First-principles data

Task: estimate the transition-state theory on rev-vdW-DF2 on r2SCAN+rVV10 geometries result for one Ne atom in amorphous SiOCN with 11% H (modelled as Si40O40N18C10H14) (remark: not checked against measurements; the glass is a bond-switching model; uncertain by an order of magnitude or more; a real film may be far more permeable; in some cells the top is approximate, as no saddle converged).
Answer: 5-cell median of log₁₀ permeability at 25 °C in the dilute limit, with permeability in mol·m/(m²·s·Pa) -21.2, 5-cell median of log₁₀ permeability at 200 °C in the dilute limit, with permeability in mol·m/(m²·s·Pa) -18.5 and 5-cell median of log₁₀ permeability at 400 °C in the dilute limit, with permeability in mol·m/(m²·s·Pa) -17.0

Q: What does transition-state theory on r2SCAN+rVV10 give for one NH3 molecule in FSG dielectric (SiOF) with [F] = 7 at.% (Si36F8O68) (remark: not checked against measurements; the glass is a bond-switching model; uncertain by an order of magnitude or more; a real film may be far more permeable; in some cells a lower path may be missing)?
A: The 5-cell median of log₁₀ permeability at 200 °C in the dilute limit, with permeability in mol·m/(m²·s·Pa) is -18.9, the 5-cell median of log₁₀ permeability at 400 °C in the dilute limit, with permeability in mol·m/(m²·s·Pa) is -17.9 and the 5-cell median of log₁₀ permeability at 900 °C in the dilute limit, with permeability in mol·m/(m²·s·Pa) is -16.8.